Formula, Symmetry, Case, Functional, Remark, Result
BaMgGa, P4/nmm, "Ca substituting for Mg, 1 in 8", GAM, -, DOS within ~0.4 eV of EF 0.850 states/eV per atom
Sn4PtSe10, P-3m1, "V(Se)⁰ defect (site 4 of 5), 45-site supercell", rVV10, -, DOS within ~0.4 eV of EF 0.259 states/eV per atom
MnAl12, Im-3, "Sn substituting for Al, 1 in 24", DFT-HSE06, -, DOS within ~0.4 eV of EF 0.235 states/eV per atom
TiAu2, I4/mmm, "Lu(Au) defect, 1 of 18 replaced", DFT-r2SCAN, -, DOS within ~0.4 eV of EF 0.560 states/eV per atom; spin polarization P close to the Fermi level 42.49 %; total magnetic moment per cell 8.58 μ_B; maximum site-projected spin moment 0.946 μ_B
NbW3S7Se, P3m1, "Sb(S) defect (site 6 of 7), 1 of 21 replaced", DFT (LDA), -, DOS within ~0.4 eV of EF 0.351 states/eV per atom
SrPdIn4, P21/m, "Y(Sr) defect, 1 of 4 replaced", HISS, -, DOS within ~0.4 eV of EF 0.299 states/eV per atom
GaAl2N2P, P3m1, -, DFT-HSE06, -, DOS within ~0.4 eV of EF 0.022 states/eV per atom; shear modulus (VRH average) 78.79 GPa; Young's modulus E in the Hill approximation 200.1 GPa; elastic stiffness coefficient c11 256.5 GPa; elastic stiffness coefficient c12 81.53 GPa; elastic stiffness coefficient c13 83.23 GPa
La4Si3, I-43d, "Ca(La) defect, Ca doping level: 3.12%", MS0, -, DOS within ~0.4 eV of EF 0.491 states/eV per atom
Ru2B3, P63/mmc, "Ta substituting for Ru, 1 in 16", SG4, -, DOS within ~0.4 eV of EF 0.236 states/eV per atom
Sr3Cu2AgZn3, P-62c, -, DFT-PBEsol, -, DOS within ~0.4 eV of EF 0.597 states/eV per atom; highest phonon frequency at q = 0 for the cell used in the calculation 165.9 cm-1
HfTi3C2N2, P4mm, "Mo(Ti) defect (site 1 of 3), 1 of 12 replaced", DFT-PBEsol, -, DOS within ~0.4 eV of EF 0.318 states/eV per atom
ZrTiIr, C2/m, "Hf(Zr) defect, 1 of 12 replaced", DFT-r2SCAN, -, DOS within ~0.4 eV of EF 0.710 states/eV per atom
Ba3RuFe2O9, P-3m1, "neutral O vacancy (next to 1 Fe and 1 Ru), 30-atom cell", DFT-HSE06, -, DOS within ~0.4 eV of EF 0.007 states/eV per atom; total magnetic moment per cell 26 μ_B; maximum site-projected spin moment 4.157 μ_B
Mo4AlGeC2, P-6m2, "neutral N interstitial, 32-atom cell", DFT-PBEsol, -, DOS within ~0.4 eV of EF 0.553 states/eV per atom
La2RuN3, Immm, "S(N) defect (next to 2 Ru), 1 of 15 replaced", DFT-PBEsol, -, DOS within ~0.4 eV of EF 0.629 states/eV per atom
Sc3Co2Si3, Cmcm, "Sb(Si) defect (next to 3 Co, 5 Sc and 1 Si), 1 of 18 replaced", r2SCAN+SOC, -, DOS within ~0.4 eV of EF 0.591 states/eV per atom
Sr2Cu3InSn4, C222, "Y(Sr) defect, 1 of 6 replaced", DFT-PBEsol, -, DOS within ~0.4 eV of EF 0.297 states/eV per atom
Os3Pd4, C2/m, -, DFT (LDA), -, DOS within ~0.4 eV of EF 1.014 states/eV per atom
NbNi9Si2, P4/mmm, -, r2SCAN+SOC, -, DOS within ~0.4 eV of EF 0.503 states/eV per atom
ScCuIn, P63/mmc, "neutral Sc interstitial, 36-atom cell", DFT-HSE06, -, DOS within ~0.4 eV of EF 0.490 states/eV per atom
Y2Co2Zn, P4/mbm, -, HISS, doubtful: it relaxed to a cell whose proportions differ from the given one's by over 8%, DOS within ~0.4 eV of EF 0.454 states/eV per atom
MnAu5Zn2, Pbam, -, DFT-HSE06, -, DOS within ~0.4 eV of EF 0.258 states/eV per atom; spin polarization P close to the Fermi level -9.27 %; maximum site-projected spin moment 4.457 μ_B
Ag7Al3, P1, "neutral Al vacancy (site 3 of 3), 30-atom cell", DFT-HSE06, -, DOS within ~0.4 eV of EF 0.248 states/eV per atom
Mo4Cr5, I4/mmm, "neutral Cr vacancy (8-fold site), 27-atom cell", DFT-r2SCAN, -, DOS within ~0.4 eV of EF 0.714 states/eV per atom